Computed values

We ran LDA on a bilayer of PtSSe (Se-Pt-S from the bottom) on PtS2 in AbC AbC stacking (sites lettered from the bottom, anions in capitals, strained to a common lattice) (remark: not checked against measurements) and found that its VBM energy with the top-side vacuum level set to zero is -5.881 eV and its conduction-band minimum (CBM) measured from the upper-surface vacuum level is -5.332 eV.
We ran r2SCAN on a Zn atom (with a share of the trapped electrons; neighbours O at 2.03, 2.05 and 2.05 Å; nearest metal Zn at 2.54 Å; 1.27 Å from the defect) at an O vacancy (charge 0; the missing O was bonded to 4 Zn; nearest metals Zn at 1.3 Å, Zn at 1.7 Å, Zn at 1.8 Å, Zn at 2.9 Å and Zn at 3.5 Å) in amorphous oxide of Ga and Zn in the atomic ratio 1:5 (remark: not checked against measurements; a learned potential made the glass; with the core hole its sign may differ) and found that its Zn 1s binding energy shift without final-state effects, relative to the Zn average in the defect-free film is 0.48 eV and its Zn 1s binding energy shift without final-state effects, relative to the same atom in the absence of the defect is 0.34 eV.
When an O atom (bonded to 3 In and 1 Zn; to 3 In without the defect; 2.84 Å from the defect) at an O vacancy with one H 4.1 Å away (charge -1; as H on metal; the missing O was bonded to 3 In and 1 Ga; the metals nearest to the vacant site are In at 1.6 Å, In at 1.7 Å, In at 2.5 Å, In at 3.3 Å and In at 3.4 Å) in In-Ga-Zn oxide (amorphous, 4:1:1 metal atomic ratio) is calculated with r2SCAN (remark: such values missed their lab check; a learned potential made the glass; it may ionize in a larger cell; metals trap two of the electrons, and in HSE06 such forms are almost never as stable as charge +1), the nuclear quadrupole coupling constant C_Q of ¹⁷O is -1.96 MHz and the electric field gradient asymmetry parameter is 0.49.
When interstitial hydrogen close to the interface between HfO2 and GaN(0001) (1.1 Å into the amorphous HfO2 from interface 1, the Ga face, (0001), of GaN against HfO2, bonded to 1 O at charge +1, bonded to 1 Ga + 1 Hf at charge -1) is calculated with HISS (remark: one site in one model; one charge is only metastable; the H stays a proton, with its electrons on the stack's own atoms; the same calculation in HSE06 missed its lab check), the +1/0 trap level above the GaN valence band edge is 5.91 eV.
We ran harmonic transition-state theory on rev-vdW-DF2 on the reaction CO* → C* + O* on Si-terminated tetragonal WSi2(112) precovered with 9.6 CO per nm² (1.24 nm² cell) (remark: this method missed its lab check on clean surfaces' barriers; the layer has a lower arrangement that the search missed; the surface itself rearranges; the search may have missed a lower arrangement of the layer; may include a further rebuilding of the surface; the layer is metastable) and found that its log10 of the reactive sticking probability at 300 °C, assuming no blocking by the layer is -8.9.
When a surface O atom (bonded to Sn, and to Si of the adsorbate; accepting an H bond from O; level with the adsorbate-free surface's top heavy atom) beside the adsorbed product of the step O-H* + SiH3(NiPr2) → O-SiH3* + HNiPr2 on hydroxylated rutile SnO2(110) slab, 4.7 terminal OH and 4.7 μ-OH per nm² (surface concentration Γ = 0.78 nm⁻²) is calculated with HSE06 ΔSCF on r2SCAN+rVV10 geometries (remark: its lab check passed, but had no case like this; the product may have lower forms), the binding energy Eb of the oxygen 1s level with respect to the vacuum level of the surface without adsorbates (calibrated to one measured line) is 536.06 eV and the O 1s relative binding energy (substrate line set to zero) is 0.03 eV.
When an O atom (bonded to 2 In, 1 Ga and 1 Zn; 2.44 Å from the defect) at interstitial H (charge -1; as H on metal; nearest metals Zn at 1.9 Å, In at 1.9 Å, Zn at 2.1 Å, Zn at 2.2 Å and In at 3.4 Å) in amorphous In-Ga-Zn oxide (In:Ga:Zn = 2:1:3) is calculated with LAK on r2SCAN geometries (remark: such values missed their lab check; a learned potential made the glass; usually not the lowest form at this charge; includes a lasting rearrangement of the glass), the nuclear quadrupole coupling constant C_Q of ¹⁷O is -3.14 MHz.
When intact adsorbed SnCl4 on (-111)-oriented monoclinic HfO2 after surface hydroxylation (2.3 × 10¹⁴ terminal and 2.3 × 10¹⁴ bridging OH groups/cm²) (surface concentration Γ = 0.76 nm⁻²) is calculated with r2SCAN on r2SCAN+rVV10 geometries (remark: a bond of the surface opens), the adsorbate-induced vacuum level shift relative to the adsorbate-free surface is 0.48 eV.
When the etch reaction CrF3(s) + Hacac(g) → CrF2(acac)(g) + HF(g) of bulk CrF3 in R-3c is calculated with r2SCAN+rVV10, the overall reaction energy, normalized per atom removed is 2.96 eV.
When MoH2Cp2 adsorbed on Mo(321) precovered with 1.8 (Cp) per nm² (periodic surface cell of 1.67 square nanometres) is calculated with rev-vdW-DF2 (remark: an adsorbate's ring lies on the surface, and has nearly left its metal; an adsorbed state may be short-lived; it may split as it lands), the adsorbate net charge from Bader charge analysis is -1.69 e, the Δφ on adsorption is -0.32 eV and the maximum harmonic vibrational wavenumber of the adsorbate is 3163 cm^-1.
We ran r2SCAN+rVV10 on a surface Zn atom (bonded to 4 O; 1.3 Å below the adsorbate-free surface's top heavy atom; one of 3 alike) beside reacted HCOOH (split into OH (on Zn) and CHO (on O and Zn)) on hydroxylated w-ZnO(0001) with a bridging OH coverage of 5.6 nm⁻² (surface concentration Γ = 0.92 nm⁻²) (remark: the slab has an unscreened polarization field; other products may be lower) and found that its shortest Zn–O bond is 1.94 angstrom and its longest Zn–O bond is 2.06 angstrom.
We ran transition-state theory on PBEsol with r2SCAN+rVV10's prefactor on a single Mn adatom on Cu(110) under 1.5% of biaxial tension (remark: not checked against measurements; the prefactor is assumed, and may be tenfold off) and found that its kex per path, adatom ↔ surface atom (T = 25 °C) is 2.2e+08 s⁻¹, its kex per path, adatom ↔ surface atom (T = 100 °C) is 1.4e+09 s⁻¹, its kex per path, adatom ↔ surface atom (T = 250 °C) is 1.1e+10 s⁻¹ and its kex per path, adatom ↔ surface atom (T = 400 °C) is 3.4e+10 s⁻¹.
We ran r2SCAN on BaF2 in Fm-3m (fluorite-type structure, in shear on (111) along [11-2], other stresses relaxed) (remark: past the peak, where the crystal may have given way; past the first instability in r2SCAN) and found that its normal strain εn across the shear plane at γ = 35.9% is 11.6 %.
When an Ag atom occupying a Si lattice site in quartz (SiO2) in P3_221, no. 154 (N↑ − N↓ equivalent to 0 μB at q = -1 and 1 μB at q = -2) is calculated with DD-r2SCAN, the generalized coordinate change ΔQ, charge states -1/-2 is 9.91 amu^½ Å and the largest atom displacement on changing charge state, -1/-2 is 0.72 angstrom.
We ran r2SCAN+rVV10 on polar orthorhombic (Pca21) ZrO2 with uncompensated vacancies on 1.56% of the O sites ((111) film at -2% biaxial strain, Zr32O63 cell, uniform polarization reversal through the tetragonal structure) and found that its average anion displacement relative to the cations is 0.627 angstrom and its path-averaged effective charge of an anion is -1.98 e.
We ran r2SCAN+rVV10 on a parallel bilayer of CdI2-type PbCl2 with its upper layer shifted 7/12 of the cell's long diagonal from AbC CaB stacking (sites lettered from the bottom, anions upper-case, AbC AbC at 1/3) (remark: not checked against measurements) and found that its ΔE relative to AbC AbC stacking is -4.79 meV per unit cell and its van der Waals gap (distance between facing atomic planes) is 2.784 angstrom.
We ran HSE06 on a Re atom occupying a Cd lattice site in zinc-blende CdTe (total magnetization (μB): 4 for q = +1, 5 for q = 0, metastable minimum for q = +1) (remark: such energies were too low in their lab check) and found that its classical (Franck-Condon) emission energy for radiative electron capture at charge +1 is 0.56 eV, its vertical photoionization energy for electron emission from charge state 0 is 1.21 eV, its vertical emission energy for recombination of a valence band hole with the defect in charge state 0 is 0.30 eV and its vertical optical ionization energy, hole to the valence band, initial charge state +1 is 0.95 eV.
When Cr-doped layered hexagonal GaN (8.33% of cation sites, layers held flat) (no applied stress, one SQS realization with cell contents Ga44Cr4N48) is calculated with PBEsol (remark: not checked against measurements), the energy difference from the wurtzite phase, E − E_wurtzite is 395.2 meV per formula unit.
When an O atom (bonded to 3 In and 1 Ga; 3.29 Å from the defect) at interstitial H (charge -1; as a hydroxyl; nearest metals In at 2.6 Å, In at 2.6 Å, Ga at 2.8 Å, Ga at 2.9 Å and In at 2.9 Å) in amorphous oxide of In and Ga in the atomic ratio 2:1 is calculated with HSE06 on r2SCAN geometries (remark: such values missed their lab check; a learned potential made the glass; it may ionize in a larger cell; metals trap two of the electrons, and in HSE06 such forms are almost never as stable as charge +1; includes a lasting rearrangement of the glass; the sign means little, as η is near 1), the nuclear quadrupole coupling constant C_Q of ¹⁷O is 3.08 MHz.
When a Sn atom (bonded to 2 Cl, and to O of the surface) of intact adsorbed SnCl2 on hydroxylated alpha-phase Al2O3 (0001) with 15.3 × 10¹⁴ bridging OH groups per cm² (surface concentration Γ = 0.73 nm⁻²) is calculated with HSE06 ΔSCF on r2SCAN+rVV10 geometries (remark: not checked against measurements), the Sn 3d5/2 BE shift from Sn with 2 bonded Cl neighbors in SnCl2 vapor is -3.35 eV.
When an ordered monolayer of the aminosilane C15H35NOSi (O-H* + R-SiMe2(NMe2) → O-SiMe2R* + HNMe2, R = 11-hydroxyundecyl) on 4H-SiC(0001), with one OH on each top Si atom (2.44 molecules per nm², 1 per cell) is calculated with rev-vdW-DF2 (remark: this kind of calculation missed its lab check; on the hexagonally stacked one of this polytype's two terraces; such tilts were far too large), the tail tilt angle θ from the surface normal is 62 degrees.
We ran RPBE//rev-vdW-DF2 on Ni(iPr-amd)2 adsorbed on Ni/Si-terminated NiSi(010) (axes b < a < c) (iPr-amd: N,N'-diisopropylacetamidinate) (remark: the same calculation in rev-vdW-DF2 missed its lab check; the surface itself rearranges; may include a sideways shift of the top layer, which this method favours) and found that its E_f (vs. Ni(s), CH4(g), NH3(g), H2(g)) is 17.76 eV.
We ran LAK on r2SCAN geometries on an O atom (neighbours Ga at 1.92 Å (which has 4 O), Zn at 1.97 Å (4 O), Zn at 2.04 Å (3 O), In at 2.17 Å (5 O); 3.02 Å from the defect) at an O vacancy with one H 2.6 Å away (charge 0; as H on metal; the missing O was bonded to 1 Ga and 3 Zn; the metals nearest to the vacant site are Ga at 2.0 Å, Zn at 2.3 Å, Zn at 2.6 Å, Zn at 2.8 Å and Zn at 3.3 Å) in a-InGaZnO4 (low density, 5.53 g/cc) (remark: not checked against measurements; a learned potential made the glass; the structure isn't a minimum in HSE06; it may ionize in a larger cell; this form is never the stable one in HSE06) and found that its isotropic component of the ¹⁷O hyperfine tensor is -91.0 MHz, its ¹⁷O hyperfine tensor eigenvalue closest to zero is -83.0 MHz, its intermediate-magnitude ¹⁷O A-tensor principal component is -84.0 MHz and its ¹⁷O hyperfine tensor eigenvalue of greatest magnitude is -106 MHz.
We ran HISS on the O self-interstitial in MgO in Fm-3m, no. 225 (N↑ − N↓ equivalent to 0 μB at q = 0 and 1 μB at q = -1) (remark: a lower electronic state was found; one charge is never the lowest (negative U); such values missed their lab check) and found that its vertical photoionization energy for electron emission from charge state -1 is 5.41 eV and its vertical emission energy for recombination of a valence band hole with the defect in charge state -1 is 2.40 eV.